Calculated properties

We ran PBEsol on the (010) facet of orthorhombic HfSnO₄ (Cmmm, orthorhombic) (6.8 Å film) and found that its mean nearest-neighbour distance is 1.991 Å, its extent of the slab's atomic coordinates along the surface normal is 6.432 Å and its separation of the closest pair of atoms is 1.926 Å.
We ran PBE on the (100) facet of tetragonal Co₂NiAl (I4/mmm, tetragonal) (5.3 Å film) and found that its mean nearest-neighbour distance is 2.470 Å, its extent of the slab's atomic coordinates along the surface normal is 3.643 Å and its separation of the closest pair of atoms is 2.449 Å.
We ran PBE on the (001) facet of cubic nickel monoaluminide (P2₁3, cubic) (9.3 Å film) and found that its mean nearest-neighbour distance is 2.411 Å, its extent of the slab's atomic coordinates along the surface normal is 7.672 Å and its separation of the closest pair of atoms is 2.371 Å.
We ran PBE on the (001) surface of B20 MnSi (P213) (9.0 Å film) and found that its mean nearest-neighbour distance is 2.333 Å, its extent of the slab's atomic coordinates along the surface normal is 7.626 Å and its separation of the closest pair of atoms is 2.292 Å.
We ran PBEsol on the (11-20) surface of Sc2OSSe (P63mc) (7.1 Å film) and found that its mean nearest-neighbour distance is 2.242 Å, its extent of the slab's atomic coordinates along the surface normal is 6.523 Å and its separation of the closest pair of atoms is 1.869 Å.
We ran PBE on the (0001) facet of sapphire (alumina) (8.7 Å film) and found that its mean nearest-neighbour distance is 1.807 Å, its extent of the slab's atomic coordinates along the surface normal is 6.758 Å and its separation of the closest pair of atoms is 1.704 Å.
We ran LDA on a (110) thin film of AlRu (about 8 Å thick, with Ti for the outermost Al) and found that its mean nearest-neighbour distance is 2.549 Å, its geometric thickness (center to center of the outermost atoms) is 6.266 Å and its substituent–host NN distance in the slab is 2.544 Å.
When the (112̄0) facet of trigonal Ga₃P₂As (P3m1, trigonal) (5.9 Å film) is calculated with PBE, the mean nearest-neighbour distance is 2.382 Å, the extent of the slab's atomic coordinates along the surface normal is 4.590 Å and the separation of the closest pair of atoms is 2.343 Å.